First-principles data

Q: What does r²SCAN give for the N_{O}-H_{i} associate in bixbyite indium sesquioxide (Ia-3) (total spin moment of 1 μB in the +1 charge state and 0 μB in the 0 charge state, with a metastable structure in the 0 charge state) (remark: one charge is never the lowest (negative U))?
A: The mass-weighted structural difference ΔQ = (Σ mi ΔR_i²)^½ between charge states +1 and 0 is 2.49 amu^½ Å and the maximum atomic displacement between charge states +1 and 0 is 0.20 Å.

Task: estimate the HSE result for the Y_{Hf}-Li_{i} associate in monoclinic hafnium dioxide (P2_1/c) (charge +1, spin 1/2, about C1 symmetry, nucleus: Hf with 7 O at 2.03 to 2.23 Å, 2.23 Å from the atom with the most spin) (remark: a lower, rearranged state exists; the isotropic part lacks core polarization).
Answer: ¹⁷⁷Hf isotropic hyperfine parameter a_iso -14.0 MHz and dipolar ¹⁷⁷Hf hyperfine coupling constant T (A∥ = a_iso + 2T) -0.66 MHz

Task: estimate the HSE result for the Al_{Si}-Mg_{Si} associate in 4H-carborundum (P6_3mc) (4H polytype, charge -1, spin 1, on the hexagonal site of Si and the quasi-cubic site of Si, about Cs symmetry, nucleus: C with 3 Si at 1.85 to 1.86 Å and 1 Al at 1.99 Å, 3.01 Å from the atom with the most spin).
Answer: ¹³C hyperfine A-tensor eigenvalue closest to zero 5.64 MHz, A(¹³C) principal value (second largest in magnitude) 5.83 MHz, largest-magnitude principal value of the ¹³C hyperfine tensor 16.5 MHz and core spin-polarisation contribution to the ¹³C Fermi contact term -3.87 MHz

Task: estimate the DD-r2SCAN + one-dimensional multiphonon theory with HSE06 coupling result for C on Si's site next to N on Si's site in diamond cubic Si (Fd-3m) (net spin 1 μB at charge 0 and 0 μB at charge -1) (remark: from an extrapolated curve; other routes probably dominate; such values missed their lab check badly, and real capture can be far faster).
Answer: σp (direct multiphonon, 300 K, q = -1) 1.7e-17 cm²

Q: What does RPBE give for Co grain-boundary diffusion in the Σ = 11 (113)[1-10] symmetric tilt GB of FCC Ir (remark: the same calculation in r2SCAN missed its lab check)?
A: The ΔE_sub of Co relative to the most stable Co state there is 0.00 eV and the energy of the Co_Ir–V_Ir pair relative to the most stable Co state there is 1.35 eV.

Q: What does r2SCAN+rVV10//rev-vdW-DF2 give for the reaction Al(N(CH3)2)2F* → Al(N(CH3)2)F* + N(CH3)2* on Al-terminated D023-ZrAl3(110) (remark: the same calculation in rev-vdW-DF2 missed its lab check)?
A: The barrier height from the adsorbed reactant to the transition state is 0.88 eV and the apparent activation barrier, referenced to the gas-phase reactant is -2.46 eV.

Q: What does transition-state theory on HSE06-D3(BJ)//r2SCAN+rVV10 give for the etch step (*O)2Si(OH)2 + H2O(g) + H2O(g) → (*O)Si(OH)3 + *OH + H2O(g) (H2O breaking the Si-O back bond, with a second H2O as the proton's relay; once the site has reacted with 1 H2O) on α-cristobalite SiO2(101) surface with 4.9 NH2 groups per nm² (1.63 nm² slab model) (remark: r2SCAN+rVV10 missed its lab check on barriers; a higher saddle may lie on the way; a lower path may exist; the products lie above the transition state; the surface is metastable, as it has a lower form)?
A: The log₁₀[k(25 °C)/s⁻¹] for reaction from the adsorbed complex is -7.1, the log₁₀[k(250 °C)/s⁻¹] for reaction from the adsorbed complex is 0.4 and the log₁₀[k(600 °C)/s⁻¹] for reaction from the adsorbed complex is 4.2.

Q: What does harmonic transition-state theory on RPBE//rev-vdW-DF2 give for the decomposition of surface-bound Si2Cl6 to surface-bound SiCl2SiCl3 and Cl on Si-terminated CoSi2(111) bearing an EtCp precoverage of 2.7 per nm² (lateral cell area: 1.49 nm²) (remark: the barrier may be too high, as the path starts above the reactants' lowest state; the layer rearranges into a higher form than its reference, and a lower one may exist; the barrier may be too low, as DFT didn't follow the whole path; may be too fast, as any rise to the separated fragments isn't counted)?
A: The log10 of the unblocked reaction probability per gas-surface encounter at 300 °C (no blocking by the layer) is -30.9.

Task: estimate the HSE result for Sc on In's site in InAl3P4 (P-43m) (an ordered alloy, with the pure elements as reservoirs) (remark: a hybrid suits this metal reservoir poorly; not checked against measurements).
Answer: defect formation energy E^f for a mid-gap Fermi level -1.22 eV, stable charge state q at midgap EF 0.00 e and charge-state 0 formation energy (EF at the VB maximum) -1.22 eV

Task: estimate the HSE result for an O vacancy with added H near the interface of Hf0.5Zr0.5O2/SiO2 on Si(001) (depth 0.1 Å in the amorphous Hf0.5Zr0.5O2, from interface 2 (the first interface between SiO2 and Hf0.5Zr0.5O2)) (remark: one site in one model; the defect moves or rebonds away from this site; includes a wider rearrangement of the stack; a lower structure may be missing; the passivant doesn't stay bonded at the defect; its depth differs with its charge; not checked against measurements).
Answer: binding energy Eb with respect to a free H atom (EF at the Si VBM, Eb > 0 if bound) 2.46 eV and energy required to remove H as a free atom with EF at the center of the Si bandgap 1.89 eV

Q: What does r2SCAN+rVV10 give for polar orthorhombic (Pca21) HfO2 with Gd on 6.25% of the cation sites and compensating vacancies on 1.56% of the O sites (biaxially strained (-1%) (001) film, single Hf30Gd2O63 SQS, coherent polarization reversal by exchange of the polar and nonpolar spacer layers) (remark: this method missed its lab check; real films switch at far lower fields)?
A: The forward-switching intrinsic Ec, from the steepest gradient of the energy–polarization path is 15.0 MV/cm and the Ec,int from the path's maximum slope, backward direction is 10.1 MV/cm.

Q: What does r²SCAN give for the La_{Al}-Y_{Al} associate in sapphire (aluminium oxide) (lowest-energy structure taken separately for each charge) (remark: not checked against measurements)?
A: The relaxation volume of the defect with charge +2, electron chemical potential at the VBM is 30.5 Å3 and the Ω_rel for q = +2 with EF at the conduction-band minimum is 46.4 Å3.